Computed values

Cs2AuScI6 (space group P4/mmm, tetragonal) was studied in G0W0 with spin-orbit coupling, where its calculated E_gap equals 1.4 eV.